Simulation summary

monoclinic CaZn3O4 in Cm, No. 8 was studied in r²SCAN (remark: signs depend on the cell's orientation), where its frequency-doubling coefficient d31 equals 5.11 pm/V, its frequency-doubling coefficient d33 equals -4.51 pm/V, its frequency-doubling coefficient d11 equals 2.67 pm/V, its frequency-doubling coefficient d12 equals -2.46 pm/V, its frequency-doubling coefficient d13 equals 2.03 pm/V and its frequency-doubling coefficient d32 equals 1.68 pm/V.
Within r2SCAN+U, trigonal YCoTeO6 in P-31c, No. 163 is found to have a static dielectric constant of 11.9.